| Crystal | System | Functional | Lattice constant a [Å] | Lattice parameter b [Å] | Lattice constant c [Å] | Average distance from the dopant site to its 6 nearest neighbors [Å] | Volume change per atom [%] |
|---|---|---|---|---|---|---|---|
| alpha-AlCaF5 | In_{Al} defect, 1 out of 4 | PBE | 8.951 | 6.512 | 7.598 | 2.081 | 5.122 |